Computed values

We ran DFT (r2SCAN) on Nb4W5Mo (space group P4/mmm, No. 123) and found that its ⟨q_Bader⟩(Nb) is 0.70 e, its ⟨q_Bader⟩(W) is -0.57 e and its ⟨q_Bader⟩(Mo) is 0.05 e.
When V6CoPt (space group Pm-3) is calculated with DFT (r2SCAN), the theoretical energy gap is 0.0 eV.
We ran DFT (r2SCAN) on EuRu2P2 (space group I4/mmm, No. 139) and found that its elastic constant C11 is 270 GPa, its elastic constant C12 is 103 GPa, its elastic constant C13 is 51.8 GPa, its elastic constant C33 is 69.2 GPa, its elastic constant C44 is 41.9 GPa and its elastic constant C66 is 137 GPa.
We ran DFT (r2SCAN) on Ce2Si7 (space group Cmmm) and found that its wavelength of the reflectance dip is 440 nm and its reflectance at the dip is 63 %.
When Sr2AgRhO6 (space group P21/c, No. 14) is calculated with DFT (r2SCAN), the total magnetic moment per atom is 0.4 μ_B/atom.
We ran DFT (r2SCAN) on Gd2ZrO5 (space group Cmcm) and found that its pressure derivative of the band gap is 3.7 meV/GPa, its theoretical volume deformation potential of the band gap aV is -0.53 eV, its theoretical slope of the minimum direct gap vs. ln(V/V0) is -0.58 eV, its logarithmic derivative of the magnetic moment with respect to volume is 0.02 and its K is 144 GPa.
When Sc6ZnAs2 (space group P-62m) is calculated with DFT (r2SCAN), the unscreened free-electron (Drude) plasma energy is 1.86 eV, the lowest bare plasma energy over all polarisations is 1.52 eV, the position of the lowest plasmon resonance is 15.41 eV, the plasmonic quality factor −ε1/ε2 at 633 nm is 0.07, the solar absorptance αs (opaque) is 53 % and the luminous transmittance T_lum for a 10 nm thin film is 37 %.
We ran hybrid DFT (HSE06) on CuAu2F6 (space group C2/c, No. 15) and found that its maximum magnitude of the atomic-sphere moment μ(Cu) is 0.83 Bohr magnetons.
We ran DFT (r2SCAN) on CaAl2TiO6 (space group C2/c) and found that its electron band mass is 25.00 mₑ.
When Eu2NbVO6 (space group P21/c) is calculated with r²SCAN+U, the m*_DOS (electrons) is 10 mₑ, the effective density of states in the conduction band at 300 K is 7.9e+20 per cm³, the ΔE to next CB (same spin) is 0.68 eV, the mh* is 40 mₑ, the density of states effective mass of holes is 19 mₑ and the valence band effective density of states Nv at 300 K is 2.1e+21 per cm³.
When Y6Ni2Bi (space group Immm, No. 71) is calculated with DFT (r2SCAN), the mean Bader atomic volume of yttrium is 22.4 Å3, the mean Bader atomic volume of nickel is 28.5 Å3 and the mean Bader atomic volume of bismuth is 46.8 Å3.
We ran DFT (r2SCAN) on BaFe2Al3 (space group Cmcm, No. 63) and found that its ΔEf is -0.2 eV per atom.